Q: What does r2SCAN meta-GGA give for In3Pt2Ti3 in P-62m?
A: The mean Bader basin volume (Ti) is 11.0 Å³, the mean Bader basin volume (Pt) is 23.3 Å³ and the mean Bader basin volume (In) is 21.8 Å³.

Q: What does r2SCAN meta-GGA give for Ga4RhRu2Y in R-3m?
A: The mean Bader basin volume (Y) is 15.8 Å³, the mean Bader basin volume (Ru) is 20.1 Å³, the mean Bader basin volume (Rh) is 16.1 Å³ and the mean Bader basin volume (Ga) is 14.3 Å³.

Q: What does r2SCAN meta-GGA give for Pt4Pd5 in I4/mmm?
A: The mean Bader basin volume (Pd) is 14.5 Å³ and the mean Bader basin volume (Pt) is 16.1 Å³.

Task: estimate the r2SCAN meta-GGA result for Li2S5O16 in C2/c.
Answer: mean Bader basin volume (Li) 3.3 Å³, mean Bader basin volume (S) 4.1 Å³ and mean Bader basin volume (O) 16.7 Å³

Task: estimate the r2SCAN meta-GGA result for IrBa3O6 in C2/m.
Answer: mean Bader basin volume (Ba) 23.8 Å³, mean Bader basin volume (Ir) 10.5 Å³ and mean Bader basin volume (O) 14.4 Å³

Task: estimate the r2SCAN meta-GGA result for Cu2Ni5La5 in C2/m.
Answer: mean Bader basin volume (La) 23.0 Å³, mean Bader basin volume (Ni) 20.5 Å³ and mean Bader basin volume (Cu) 17.9 Å³

Task: estimate the r2SCAN meta-GGA result for TaBiCaO5 in Pbca.
Answer: mean Bader basin volume (Ca) 11.6 Å³, mean Bader basin volume (Bi) 20.4 Å³, mean Bader basin volume (Ta) 9.9 Å³ and mean Bader basin volume (O) 14.6 Å³

Task: estimate the r2SCAN+U result for WCrO4 in P21/c.
Answer: mean Bader basin volume (Cr) 7.8 Å³, mean Bader basin volume (W) 9.7 Å³ and mean Bader basin volume (O) 11.7 Å³

Q: What does r2SCAN meta-GGA give for BiNbHf in C2/m?
A: The mean Bader basin volume (Hf) is 18.9 Å³, the mean Bader basin volume (Nb) is 19.8 Å³ and the mean Bader basin volume (Bi) is 32.0 Å³.

Task: estimate the r2SCAN meta-GGA result for La2RhPt in Amm2.
Answer: mean Bader basin volume (La) 21.9 Å³, mean Bader basin volume (Rh) 25.8 Å³ and mean Bader basin volume (Pt) 28.1 Å³

Task: estimate the r2SCAN meta-GGA result for AlFe2 in Pnma.
Answer: mean Bader basin volume (Fe) 14.7 Å³ and mean Bader basin volume (Al) 7.9 Å³

Task: estimate the r2SCAN meta-GGA result for Zn2CuY in Cmcm.
Answer: mean Bader basin volume (Y) 15.8 Å³, mean Bader basin volume (Cu) 17.1 Å³ and mean Bader basin volume (Zn) 18.0 Å³